Calculations on an O atom (neighbours Zn at 1.86 Å (which has 3 O), In at 2.04 Å (5 O), In at 2.10 Å (5 O); 3.3 Å from the defect) at an O vacancy (charge +2; the missing O was bonded to 2 In and 1 Ga; nearest metals In at 2.3 Å, Ga at 2.9 Å, In at 3.0 Å, Ga at 3.7 Å and Ga at 3.8 Å) in amorphous-phase InGaZnO4 (broadened by 1 eV, energy scale aligned to the experimental peak of ZnO) with LAK with a full core hole on r2SCAN geometries (remark: not checked against measurements; a learned potential made the glass) yield a peak cross-section of the O K-edge absorption (1st of 3 peaks) of 0.85 Mb, a peak cross-section of the O K-edge absorption (2nd of 3 peaks) of 0.75 Mb and a peak cross-section of the O K-edge absorption (3rd of 3 peaks) of 0.73 Mb. Calculations on an O atom (neighbours In at 2.06 Å (which has 5 O), In at 2.10 Å (5 O), In at 2.13 Å (5 O); 2.61 Å from the defect) at an O vacancy (charge 0; the missing O was bonded to 2 In and 2 Ga; nearest metals Ga at 1.5 Å, Ga at 1.7 Å, In at 2.3 Å, In at 2.4 Å and Ga at 3.4 Å) in amorphous In-Ga-Zn oxide (In:Ga:Zn = 4:1:1) (1 eV broadening, energy scale calibrated to ZnO's measured peak) with LAK with a full core hole on r2SCAN geometries (remark: not checked against measurements; a learned potential made the glass; the structure isn't a minimum in HSE06) yield a peak cross-section of the O K-edge absorption (1st of 3 peaks) of 0.89 Mb, a peak cross-section of the O K-edge absorption (2nd of 3 peaks) of 0.66 Mb and a peak cross-section of the O K-edge absorption (3rd of 3 peaks) of 0.53 Mb. Calculations on an O atom (of a hydroxyl; neighbours In at 2.21 Å (which has 6 O), In at 2.33 Å (6 O), In at 2.44 Å (5 O); H at 1.005 Å; 1.01 Å from the defect) at interstitial H (charge +1; as a hydroxyl; nearest metals In at 2.5 Å, In at 2.6 Å, In at 2.7 Å, In at 2.7 Å and In at 3.0 Å) in amorphous In-Ga-Zn-O (In:Ga:Zn = 5:1:3) (broadened by 1 eV, energy scale aligned to the experimental peak of ZnO) with LAK with a full core hole on r2SCAN geometries (remark: not checked against measurements; a learned potential made the glass) yield a peak cross-section of the O K-edge absorption (1st of 2 peaks) of 0.93 Mb and a peak cross-section of the O K-edge absorption (2nd of 2 peaks) of 1.43 Mb. With LAK with a full core hole on r2SCAN geometries, we obtain for an O atom (of a hydroxyl; neighbours Zn at 2.03 Å (which has 4 O), Zn at 2.05 Å (5 O), In at 2.26 Å (5 O); H at 0.979 Å; 0.98 Å from the defect) at interstitial H (charge +1; as a hydroxyl; nearest metals Zn at 2.3 Å, Zn at 2.4 Å, Zn at 2.4 Å, In at 2.5 Å and Ga at 3.0 Å) in amorphous In-Ga-Zn-O (In:Ga:Zn = 4:2:3) (broadened by 1 eV, energy scale aligned to the experimental peak of ZnO) (remark: not checked against measurements; a learned potential made the glass) a peak cross-section of the O K-edge absorption (1st of 2 peaks) of 1.57 Mb and a peak cross-section of the O K-edge absorption (2nd of 2 peaks) of 0.45 Mb. Calculations on an O atom (neighbours Ga at 1.95 Å (which has 5 O), In at 2.05 Å (5 O), In at 2.15 Å (6 O), In at 2.35 Å (4 O); 2.9 Å from the defect) at an O vacancy (charge 0; the missing O was bonded to 3 In and 1 Zn; nearest metals Zn at 1.6 Å, In at 1.9 Å, In at 2.5 Å, In at 2.9 Å and In at 3.1 Å) in amorphous In-Ga-Zn oxide (In:Ga:Zn = 3:1:2) (1 eV broadening, energy scale calibrated to ZnO's measured peak) with r2SCAN with half a core hole (remark: not checked against measurements; a learned potential made the glass; it may ionize in a larger cell) yield a peak cross-section of the O K-edge absorption (1st of 3 peaks) of 0.86 Mb, a peak cross-section of the O K-edge absorption (2nd of 3 peaks) of 1.00 Mb and a peak cross-section of the O K-edge absorption (3rd of 3 peaks) of 0.90 Mb. Calculations on an O atom (neighbours Zn at 1.94 Å (which has 4 O), In at 2.07 Å (6 O), In at 2.14 Å (5 O)) in amorphous In-Ga-Zn oxide (In:Ga:Zn = 3:1:1) (defect-free, quenched sample 1, 1 eV broadening, energy scale calibrated to ZnO's measured peak) with r2SCAN with a full core hole (remark: not checked against measurements; a learned potential made the glass) yield a peak cross-section of the O K-edge absorption (1st of 3 peaks) of 1.04 Mb, a peak cross-section of the O K-edge absorption (2nd of 3 peaks) of 0.65 Mb and a peak cross-section of the O K-edge absorption (3rd of 3 peaks) of 0.54 Mb. Calculations on an O atom (neighbours Zn at 1.89 Å (which has 4 O), Zn at 1.99 Å (4 O), Zn at 2.03 Å (4 O), Zn at 2.08 Å (4 O)) in amorphous In-Ga-Zn-O (In:Ga:Zn = 1:1:4) (no defects, quench #4, broadening = 1 eV, energy calibrated to expt. ZnO peak) with r2SCAN with half a core hole (remark: not checked against measurements; a learned potential made the glass) yield a peak cross-section of the O K-edge absorption (1st of 3 peaks) of 1.16 Mb, a peak cross-section of the O K-edge absorption (2nd of 3 peaks) of 0.74 Mb and a peak cross-section of the O K-edge absorption (3rd of 3 peaks) of 0.47 Mb. Calculations on an O atom (neighbours Zn at 1.94 Å (which has 5 O), In at 2.08 Å (5 O), In at 2.16 Å (6 O)) in amorphous In-Zn oxide (In:Zn = 1:3) (defect-free, quenched sample 2, 1 eV broadening, energy scale calibrated to ZnO's measured peak) with r2SCAN with a full core hole (remark: not checked against measurements; a learned potential made the glass) yield a peak cross-section of the O K-edge absorption (1st of 3 peaks) of 0.79 Mb, a peak cross-section of the O K-edge absorption (2nd of 3 peaks) of 0.96 Mb and a peak cross-section of the O K-edge absorption (3rd of 3 peaks) of 0.36 Mb.